Simulation summary

CsCdTlCl6 [P312, No. 149] / DFT (PBEsol) / electron band mass 1.00 mₑ
SnMoS4 [R3m, No. 160] / HSE06+D3(BJ) / electron band mass 0.45 mₑ
Cu2CrS4 [I-42m, No. 121] / r²SCAN+rVV10 / electron band mass 1.59 mₑ
Mg3ZnCl8 [C2] / r2SCAN meta-GGA (remark: doubtful: it relaxed to a cell whose proportions differ from the given one's by over 8%) / electron band mass 0.49 mₑ
ordered CdSnAs0.5P1.5 [C2, No. 5] / mTASK / electron band mass 0.09 mₑ
BaGa2O4 [P6322] / HSE06 hybrid DFT / electron band mass 0.38 mₑ
ordered Cs0.5K0.5LiTe [P4mm, No. 99] / r2SCAN meta-GGA / electron band mass 0.29 mₑ
ordered Mg0.5Zn0.5SnAs2 [I-4, No. 82] / r2SCAN meta-GGA / electron band mass 0.05 mₑ
ordered Sr0.25Ca0.75ClBr [Cm, No. 8] / r2SCAN meta-GGA / electron band mass 0.62 mₑ
B3NP2 [Imm2, No. 44] / M11-L / electron band mass 0.36 mₑ
AgCuZnSiTe2Se2 [P1, No. 1] / DFT (PBEsol) / electron band mass 0.08 mₑ
GaAl2N3 [I-4m2, No. 119], biaxially strained by -3% in the (001) plane, cell otherwise fixed / DFT (PBEsol) / electron band mass 0.38 mₑ
ordered In0.5Ga0.5VO4 [C2/m, No. 12] / WC / electron band mass 2.63 mₑ
MgBi2O6 [P-31m, No. 162] / r2SCAN meta-GGA / electron band mass 0.20 mₑ
ordered Mg0.75Hg0.25S0.5Se0.5 [R3m, No. 160] / DFT (PBEsol) / electron band mass 0.16 mₑ
InLaTe2 [R3m, No. 160] / DFT (PBEsol) / electron band mass 0.51 mₑ
GaSc2Al3N6 [P3m1, No. 156] / DFT (PBEsol) / electron band mass 0.46 mₑ
AgGa2PSe2 [I-4m2, No. 119] / r2SCAN meta-GGA / electron band mass 0.10 mₑ
ordered Zn0.5Cd0.5AlAsO [P2_1, No. 4] / BLYP / electron band mass 0.11 mₑ
AlInGa2O4F4 [Amm2] / DFT-LDA / electron band mass 0.32 mₑ
Be2CdZn3Se6 [P3m1] / DFT (PBEsol) / electron band mass 0.13 mₑ
K2CoO2F [P-3m1, No. 164] / DFT (PBEsol) (remark: doubtful) / electron band mass 3.80 mₑ
MgZn5Se6 [P3m1, No. 156] / N12 / electron band mass 0.12 mₑ
PtSn2S3Se3 [P3m1, No. 156] / r2SCAN meta-GGA / electron band mass 0.41 mₑ